{"formula": "ZrAgAl", "sg": "P63/mmc", "case": "(11-20) surface, 6.8 Å film", "xc": "rev-vdW-DF2", "WF [eV]": 4.64}
{"formula": "(11-20)-oriented IrO3 surface", "sg": "R-3c", "case": "9.6 Å film", "xc": "DFT-r2SCAN", "WF [eV]": 6.74}
{"formula": "Ti4C2SbP", "sg": "P-6m2", "case": "(11-20) surface, 4.8 Å film", "xc": "DFT-HSE06", "WF [eV]": 4.15}
{"formula": "(10-10)-oriented YSc2Al6 surface", "sg": "P6/mmm", "case": "13.4 Å film", "xc": "DFT-r2SCAN", "WF [eV]": 4.46}
{"formula": "(311)-oriented fluorite-type PtSn2 surface", "case": "3.9 Å film", "xc": "DFT-PBEsol", "WF [eV]": 4.23}
{"formula": "(110)-oriented NiZnAl4 surface", "sg": "I41/amd", "case": "6.1 Å film", "xc": "BEEF-vdW", "WF [eV]": 4.68}
{"formula": "(010)-oriented TaPt surface", "sg": "Cmcm", "case": "10.4 Å film", "xc": "DFT-PBEsol", "WF [eV]": 4.06}
{"formula": "(010)-oriented Mn2Fe3Pd surface", "sg": "C2/m", "case": "3.5 Å film", "xc": "DFT-r2SCAN", "WF [eV]": 4.29}
{"formula": "(100)-oriented SrLa7 surface", "sg": "Immm", "case": "7.4 Å film", "xc": "DFT-HSE06", "WF [eV]": 2.78}
{"formula": "TaBSe", "sg": "R-3m", "case": "sheet, 2 layers", "xc": "v2-sregTM", "remark": "doubtful", "WF [eV]": 4.83}
{"formula": "(10-11)-oriented Sc2Ag2C surface", "sg": "R-3m", "case": "11.2 Å film", "xc": "HSEsol", "remark": "doubtful: the cells may differ in a second way, such as a distortion that only some of them made, so their differences needn't come from the stated change", "WF [eV]": 3.03}
{"formula": "SrTl", "case": "(110)-cut slab, about 8 Å thick", "xc": "DFT (LDA)", "WF [eV]": 3.46}
{"formula": "(010)-oriented ordered VTa0.5Nb0.5O4 surface", "sg": "Immm", "case": "9.8 Å film", "xc": "DFT-PBEsol", "WF [eV]": 4.33}
{"formula": "Ti4CoSn", "sg": "P4/mcc", "case": "(101) surface, 8.0 Å film", "xc": "DFT (LDA)", "WF [eV]": 4.10}
{"formula": "(100)-oriented Nb5In2 surface", "sg": "C2/m", "case": "9.9 Å film", "xc": "WC", "WF [eV]": 3.41}
{"formula": "ZrMo4", "case": "(100)-cut slab, about 7 Å thick ({210} on the underlying cubic axes), with W for the outermost Mo", "xc": "DFT-HSE06", "WF [eV]": 4.52}
{"formula": "(100)-oriented ScAl2Si surface", "sg": "I-4m2", "case": "9.7 Å film", "xc": "HISS", "WF [eV]": 3.87}
{"formula": "(001)-oriented V2MoAu surface", "sg": "P4/nmm", "case": "12.3 Å film", "xc": "BEEF-vdW", "WF [eV]": 5.05}
{"formula": "(100)-oriented Ti6MoCu surface", "sg": "I4/mmm", "case": "10.7 Å film", "xc": "DFT (LDA)", "WF [eV]": 4.21}
{"formula": "(100)-oriented BaAu2GaAl surface", "sg": "P4/nmm", "case": "6.9 Å film", "xc": "DFT-PBEsol", "WF [eV]": 3.34}
{"formula": "(110)-oriented Rb2TcBr2I4 surface", "sg": "C2/m", "case": "12.3 Å film", "xc": "MS-B86bl", "WF [eV]": 5.18}
{"formula": "CaO4Cl2", "case": "neutral Ca vacancy (VCa) in a sheet, 28-atom cell", "xc": "r2SCAN+rVV10", "WF [eV]": 4.76}
{"formula": "(001)-oriented Ca4PdIn surface", "sg": "C2/c", "case": "8.4 Å film", "xc": "rev-vdW-DF2", "WF [eV]": 2.78}
{"formula": "Co2AgAl3", "sg": "P4/mmm", "case": "(110) surface, 4.0 Å film", "xc": "DFT-r2SCAN", "remark": "doubtful", "WF [eV]": 4.60}